We ran r2SCAN on monoclinic InAu3Mn (space group P21/m, #11) and found that its average In-site bond length (12 nearest neighbors) is 2.963 Å.